Simulation summary

A (11-20) film of NbN (roughly 9 Å in thickness, outermost Nb sites occupied by Ta) was studied in DFT (PBE), where its work function equals 4.5 eV.

Within PBE+U, a (11-20)-oriented CoPtO2 delafossite surface (8.4 Å thick layer) is found to have a work function of 4.6 eV.